Calculated properties

formula	symmetry	system	method	compression modulus [GPa]
Nb5WCo4	P4/mmm, #123	-	r2SCAN meta-GGA	221
BaHSeBr	P63mc	-	r2SCAN meta-GGA	16
ZnCdGe2P3As	P1, #1	-	MACE-MPA-0 (machine-learned potential)	68
Y2Pt3PdCd2	P3m1, #156	-	r2SCAN meta-GGA	123
CdInAsTe	R3m, #160	-	GGA-PBEsol	47
YInHf2O7	Imma, #74	-	GGA-PBEsol	172
SrPbO2	P-3m1	-	GGA-PBEsol	93
VMnIrRh	Pmmm	-	PET-OMat-S (machine-learned potential)	205
AlGaN2	P3m1	-	GGA-PBEsol	196
SrCu2O4	I4_1/a, #88	-	SevenNet-0 (machine-learned potential)	107
PdCu	Pmmn, #59	fixed PdAg cell	MACE-MPA-0 (machine-learned potential)	46
Ca4PdS6	R-3c, #167	-	GGA-PBEsol	50